Na-Al co-doped wurtzite ZnO with 8.33% Na and 8.33% Al on the cation sites (cell relaxed to zero stress, single Zn40Na4Al4O48 SQS, all units switched together via the layered hexagonal phase) was studied in DFT-PBEsol (remark: not checked against measurements), where its switching barrier Eb equals 78.0 meV per formula unit, its total energy change on polarization reversal with the dopant configuration frozen equals 3.1 meV per formula unit and its ferroelectric polarization Ps along c, half of the total reversal 2P_s equals 84.2 μC cm⁻².

Within rev-vdW-DF2, a 4-layer stack of GaSe in AbbA BccB CaaC BccB stacking (sites lettered from the bottom, anions in capitals) (remark: not checked against measurements) is found to have a mean electrostatic potential at the atomic positions in layer 2 referenced to that in layer 1 (bottom layer counted first) of -12.4 mV, a mean electrostatic potential at the atomic positions in layer 3 referenced to that in layer 2 (bottom layer counted first) of -25.1 mV and a mean electrostatic potential at the atomic positions in layer 4 referenced to that in layer 3 (bottom layer counted first) of 13.7 mV.

A Zn atom (bonded to 4 O at 1.90 to 2.15 Å) in a-In–Ga–Zn–O with cation ratio In:Ga:Zn = 2:3:1 (defect-free, melt-quenched sample 8) was studied in DFT (r2SCAN) (remark: such values missed their lab check; a learned potential made the glass), where its QCC C_Q for Zn-67 equals 31.6 MHz and its ηQ equals 0.70.

Within rev-vdW-DF2, the band of the bend of CH bonded to two C (mixed with the C-C stretch of CH bonded to two C; bend of CH bonded to two C and Cu; the 4th highest in wavenumber of 8 such; one mode per cell) at the reacting site after the step aniline → NHPh* + H* (aniline dissociates at a bond to H) on bare Cu(111) surface (supercell cross-section 0.9 nm²) (remark: not checked against measurements; the product may have lower forms) is found to have an IR intensity per cell with the field normal to the surface of 0.0 km/mol.

Within hybrid DFT (HSE06), C on O's site next to C on Si's site in α-quartz SiO2 (P3221) (in its lowest form at each charge) (remark: not checked against measurements) is found to have a (1+/0) CTL above the VBM of 3.31 eV.

Within DFT (r2SCAN), SiGe (F-43m) with 6.25% of the Ge atoms replaced by V (1.5×10²¹ cm⁻³) (ordered alloy, neutral dopants in a periodic supercell, undoped r2SCAN lattice parameters) (remark: the same calculation in HSE06 missed its lab check) is found to have a SOC-induced change in optical effective mass (undoped host, rigid bands, same hole concentration) of 5 %.

Ga on C's site in Ti2AlC (P63/mmc) was studied in DFT (r2SCAN) (remark: not checked against measurements), where its Ga impurity formation energy, referenced to bulk Ga and diamond equals 5.07 eV.

Within HSE06-D3(BJ)//r²SCAN+rVV10, the reaction AsH3(g) + Cl* → AsH2* + HCl(g) (exchange with a surface group; the molecule's H atom bonds to the surface group's Cl atom, and the rest of the molecule stays on the surface) at a surface Al atom on (110) face of AlAs, otherwise bare (hydrogen attached to an adjacent arsenic atom, in-plane cell area 1.36 nm²) (remark: not checked against measurements; the barrier may be largely the molecule's release from another site; the saddle may be that of another motion) is found to have a reaction barrier with respect to the adsorbed initial state of 1.89 eV, a transition state energy ETS referenced to the non-interacting reactants of 0.65 eV, a reverse barrier from the adsorbed products of 0.09 eV and an effective activation barrier E_eff (maximum height of any state above any preceding state, desorption included) of 2.40 eV.

Within DFT (r2SCAN), a Ga atom (neighbours O at 1.84, 1.86 and 1.86 Å; H at 1.66 Å; nearest metal Zn at 2.73 Å; 1.66 Å from the defect) at an O vacancy holding one H (charge +1; as H on metal; the missing O was bonded to 3 Ga; nearest metals Ga at 1.8 Å, Ga at 1.9 Å, Ga at 2.9 Å, Ga at 3.5 Å and Zn at 3.5 Å) in amorphous gallium zinc oxide with an atomic Ga:Zn ratio of 2:1 (remark: such values missed their lab check; a learned potential made the glass) is found to have a ⁷¹Ga NMR quadrupolar coupling parameter C_Q of -9.5 MHz and a ηQ of 0.70.

Within r²SCAN+rVV10 on rescaled PBEsol geometries, the step along [1-11] on the (110) surface of MoSi2 (C11b structure, unreconstructed, one layer high) (remark: this method missed its lab check) is found to have a formation energy per unit step length extrapolated to the non-interacting step limit from terrace widths between 5.9 and 13.7 Å of 110.3 meV/Å.

the reaction NH3* + F* → NH2* + HF* on Si-terminated HfSi(210) (axes b < c < a) was studied in RPBE//rev-vdW-DF2 (remark: not checked against measurements), where its energy of reaction with all species adsorbed separately equals 1.81 eV.

Within DFT (r2SCAN), a free-standing 0.82 nm diameter [001] nanowire of HfSi2 (#63) (12 atoms/cell, cell formula Hf4Si8) is found to have a proportion of bulk bonds up to 3.23 Å long missing from the unrelaxed as-cut structure of 31 % and a proportion of under-coordinated atoms in the unrelaxed, as-cut geometry of 92 %.

a bilayer of GaSe-type GaInSe2 (Se-Ga-In-Se from the bottom) in AbbA BaaB stacking (sites lettered from the bottom, anions in capitals) was studied in optB86b-vdW (remark: not checked against measurements), where its valence band edge referenced to the upper vacuum level equals -5.951 eV and its EC − E_vac,top equals -4.940 eV.

Within PBEsol on HSE06 geometries, tungsten at an interstitial site (W(i)) in wurtzite GaN (#186) (charge +2, spin 1, about Cs symmetry, nucleus: Ga with 4 N at 1.91 to 2.00 Å, 2.86 Å from the atom with the most spin) (remark: the sign means little, as η is near 1) is found to have an e²qQ/h for ⁶⁹Ga of -22.9 MHz.

Within HSE06-D3(BJ)//r²SCAN+rVV10, the reaction BH2* → BH* + H* (decomposition of an adsorbed fragment; the group's H moves to a surface Si atom that is three or more bonds from its site, and its B atom bonds to a surface Si atom that is two bonds from its site) at the two atoms of one dimer (Si-BH2 and Si-H) on otherwise clean Si0.5Ge0.5(001)-2×1 with its in-plane lattice constant fixed to that of Si (strain −2.0%) (periodic surface cell, 2.36 nm²) (remark: not checked against measurements; a state with two lone dangling bonds may have a lower, spin-polarized form; one random arrangement of the alloy; the surface rearranged as it relaxed) is found to have a reaction energy, E(products) − E(reactants) of -0.29 eV.

Selenium-site phosphorus (P(Se)) in 2H-WSe2 (2H stacking, experimental cell dimensions, defect charge -1, trigonal C3v configuration) was studied in DFT (r2SCAN), where its ⟨d(P–W)⟩ over 3 W neighbors of the defect P equals 2.434 Å and its net spin magnetic moment equals 0 μB.